Calculated properties

Task: estimate the r²SCAN+rVV10 result for ZrN(100)/phosphorene monolayer.
Answer: unrelaxed work of separation 1.451 J/m², spacing 2.903 Å, work function of the contact 2.207 eV and change of vacuum level on adding the sheet 2.012 eV

Task: estimate the r²SCAN+rVV10 result for monolayer ZrS3 on PdTe2.
Answer: unrelaxed work of separation 0.288 J/m², spacing 3.387 Å, work function of the contact 4.792 eV and change of vacuum level on adding the sheet 0.069 eV